Computed values

crystal  system  functional  remark  result
gaseous CFICF  -  ωB97M-V//ωB97X-D3(BJ)  not checked against measurements  AIE (cation rearranges) 8.92 eV
gaseous Re(OH)3  name: trihydroxorhenium  r²SCAN-D4//ωB97X-D3(BJ)  not checked against measurements; a ground state's spin is unsure  adiabatic ionization energy 7.41 eV
gaseous SiH(NCMe)  name: (acetonitrile)hydridosilicon  ωB97M-V//ωB97X-D3(BJ)  not checked against measurements  adiabatic ionization energy 6.03 eV
gaseous AlH(NH2)2  name: diamidohydridoaluminium  B2GP-PLYP-D3(BJ)//ωB97X-D3(BJ)  not checked against measurements  adiabatic ionization energy 9.17 eV
gaseous FeF(CO)  name: carbonylfluoroiron  r²SCAN-D4//ωB97X-D3(BJ)  not checked against measurements  adiabatic ionization energy 8.50 eV; vertical electron affinity (VEA) 1.16 eV; AEA 1.29 eV; vertical photodetachment energy of the anion 1.40 eV
gaseous CF3CHFCF3  name: 1,1,1,2,3,3,3-heptafluoropropane  ωB97M-V//ωB97X-D3(BJ)  -  adiabatic ionization energy 12.25 eV
gaseous Si(SiH3)2  name: bis(silyl)silicon  r²SCAN-D4//ωB97X-D3(BJ)  -  adiabatic ionization energy 7.69 eV
gaseous COBr  name: bromooxocarbon  r²SCAN-D4//ωB97X-D3(BJ)  -  adiabatic ionization energy 8.40 eV
gaseous Fe(C2H4)(CO)2  name: dicarbonyl(ethylene)iron  ωB97M-V//ωB97X-D3(BJ)  not checked against measurements  adiabatic ionization energy 6.42 eV
gaseous SbCl3(PH3)  name: trichloro(phosphine)antimony  PBE0-D3(BJ)//ωB97X-D3(BJ)  not checked against measurements; DFT may falsely share the charge between the ion's pieces  adiabatic ionization potential (cation consists of loosely bound fragments) 8.85 eV
gaseous VS2  name: vanadium disulfide  CCSD(T)//ωB97X-D3(BJ)  not checked against measurements; a large triples correction; spin-contaminated  AIE (cation rearranges) 8.16 eV
gaseous CF3CHOH  -  ωB97M-V//ωB97X-D3(BJ)  not checked against measurements  adiabatic ionization energy 8.16 eV
gaseous ScHCl  name: chlorohydridoscandium  ωB97M-V//ωB97X-D3(BJ)  not checked against measurements  adiabatic ionization energy 6.95 eV
gaseous InCl2(NEt2)  name: dichloro(diethylamido)indium  ωB97M-V//ωB97X-D3(BJ)  not checked against measurements; the ion is at best metastable  adiabatic ionization energy 7.74 eV
gaseous CoBr2  name: cobalt dibromide  PBE0-D3(BJ)//ωB97X-D3(BJ)  not checked against measurements; a ground state's spin is unsure  adiabatic ionization energy 9.96 eV
gaseous Hf(vinyl)3  name: trivinylhafnium  ωB97M-V//ωB97X-D3(BJ)  not checked against measurements  adiabatic ionization energy 5.60 eV
gaseous Rh(allyl)3  name: tris(allyl)rhodium  B2GP-PLYP-D3(BJ)//ωB97X-D3(BJ)  not checked against measurements  adiabatic ionization energy 6.99 eV; adiabatic EA with rearrangement of the anion -0.25 eV; VDE of the anion after isomerisation 1.09 eV
gaseous CoOBr  name: bromooxocobalt  r²SCAN-D4//ωB97X-D3(BJ)  not checked against measurements  AIE (cation rearranges) 10.60 eV; vertical electron affinity (VEA) 2.61 eV; AEA 2.64 eV; vertical photodetachment energy of the anion 2.73 eV
gaseous Ti(NMe2)2(OH)2  name: bis(dimethylamido)dihydroxotitanium  B2GP-PLYP-D3(BJ)//ωB97X-D3(BJ)  not checked against measurements; spin-contaminated  adiabatic ionization energy 7.11 eV
gaseous FeOBr  name: bromooxoiron  B2GP-PLYP-D3(BJ)//ωB97X-D3(BJ)  not checked against measurements; the double hybrid and the other functionals disagree; spin-contaminated  adiabatic ionization energy 11.04 eV
gaseous SF  name: sulfur monofluoride  B2GP-PLYP-D3(BJ)//ωB97X-D3(BJ)  -  adiabatic ionization energy 10.06 eV; AEA 2.16 eV
gaseous Hdmap  name: 1-dimethylamino-2-propanol  r²SCAN-D4//ωB97X-D3(BJ)  -  adiabatic ionization energy 7.26 eV
gaseous Mo(OH)3  name: trihydroxomolybdenum  B2GP-PLYP-D3(BJ)//ωB97X-D3(BJ)  not checked against measurements; a ground state's spin is unsure  adiabatic ionization energy 7.42 eV
gaseous AlMe(nBu)  name: butyl(methyl)aluminium  CCSD(T)//ωB97X-D3(BJ)  -  adiabatic ionization energy 5.66 eV
gaseous Fe(CO)(NO)  name: carbonyl(nitrosyl)iron  PBE0-D3(BJ)//ωB97X-D3(BJ)  not checked against measurements; a ground state's spin is unsure  adiabatic ionization energy 7.27 eV
gaseous AlHF  name: fluorohydridoaluminium  B2GP-PLYP-D3(BJ)//ωB97X-D3(BJ)  -  adiabatic ionization energy 7.72 eV
gaseous Rh(NH2)2  name: diamidorhodium  r²SCAN-D4//ωB97X-D3(BJ)  not checked against measurements; a ground state's spin is unsure  adiabatic ionization energy 7.51 eV; AEA 1.17 eV; vertical photodetachment energy of the anion 1.33 eV
gaseous NbO2Br  name: bromodioxoniobium  B2GP-PLYP-D3(BJ)//ωB97X-D3(BJ)  not checked against measurements  adiabatic ionization energy 10.79 eV; vertical electron affinity (VEA) 2.13 eV; AEA 2.35 eV; vertical photodetachment energy of the anion 2.42 eV
gaseous RuO2I  name: iododioxoruthenium  ωB97M-V//ωB97X-D3(BJ)  not checked against measurements; a ground state's spin is unsure  adiabatic ionization energy 9.83 eV
gaseous TiCl3Br  name: bromotrichlorotitanium  ωB97M-V//ωB97X-D3(BJ)  not checked against measurements  adiabatic ionization energy 10.76 eV; vertical electron affinity (VEA) 2.59 eV
gaseous Ge(allyl)Cl2  name: (allyl)dichlorogermanium  ωB97M-V//ωB97X-D3(BJ)  not checked against measurements  adiabatic ionization energy 7.51 eV
gaseous PH2Et  name: ethylphosphine  ωB97M-V//ωB97X-D3(BJ)  not checked against measurements  adiabatic ionization energy 8.82 eV